PBEsol on HSE06 geometries gives Cl on C's site next to P on Si's site in 4H-SiC [P63mc] (4H polytype, charge -1, spin 1/2, on the hexagonal site of C and the quasi-cubic site of Si, about C1 symmetry) a net spin on all the C atoms of 0.31 electrons, a net spin on all the Cl atoms of 0.02 electrons, a net spin on all the P atoms of 0.01 electrons and a net spin on all the Si atoms of 0.66 electrons.

r²SCAN on HSE06 geometries predicts that the In–C complex (In_Hf–C_O) in baddeleyite-type hafnium dioxide (S = 1/2 center of charge 0 and roughly C1 symmetry, on the O site coordinated by 3 Hf at 2.08 Å on average) has a net spin on all the C atoms of 0.75 electrons, a net spin on all the Hf atoms of 0.05 electrons, a net spin on all the In atoms of 0.00 electrons and a net spin on all the O atoms of 0.20 electrons.